Computed values

Crystal & Symmetry & Case & Theory & Remark & Result \\
\hline
α-NaHg(001) slab & - & 7.7 Å film & GGA-PBEsol & - & calculated electronic band gap 0.00 eV \\
Cu4CoSi2S7 & C2 & - & r²SCAN & not the ground state & incompressibility 89 GPa \\
MgLaY & I4mm, No. 107 & In incorporated on the Mg sublattice (In_{Mg}), 1 in 9 & LDA & - & density of states within about 0.4 eV of the Fermi energy 1.275 states/eV per atom \\
AuCu5 & Cmmm, No. 65 & - & mBEEF & doubtful: it includes the strain energy of another functional's geometry & E_f -0.05 eV/atom \\
Ta3Au2 & I4/mmm, No. 139 & - & WC & doubtful: it includes the strain energy of another functional's geometry & E_f -0.17 eV/atom \\
CoAl12(001) slab & Im-3, No. 204 & 7.4 Å film & GGA-PBEsol & - & calculated electronic band gap 0.00 eV \\
NaSrBi & - & (10-10)-oriented slab, about 7 Å thick (on the ordered crystal's own axes) & HISS+SOC & - & ionization potential (IP) 3.11 eV \\
V2Mo3Cr4 & P-3m1, No. 164 & - & HSEsol & - & calculated electronic band gap 0.00 eV \\